[HSE06 hybrid DFT] 4H-SiC (P63mc), Sc on Si's site next to interstitial O, 4H polytype, charge +1, spin 1, on the quasi-cubic site of Si, about C1 symmetry, nucleus: C with 1 O at 1.37 Å, 2 Si at 1.83 Å and 1 Sc at 2.48 Å, with the most spin (remark: the ground state is unsure): carbon-13 contact hyperfine coupling = 38.1 MHz, anisotropic ¹³C HFC A_aniso (A∥ = A_iso + 2A_aniso) = 30.3 MHz, Voronoi atomic spin population ρ = 0.617 electrons, s-orbital spin population in the atom's PAW sphere = 0.022 electrons, local p-channel spin population (PAW-sphere projection) = 0.326 electrons